crystal & symmetry & case & functional & γ_surf [J m⁻²] \\
\hline
B2 AlPd & Pm-3m, no. 221 & (110) facet, 6.5 Å film & PBEsol & 1.40 \\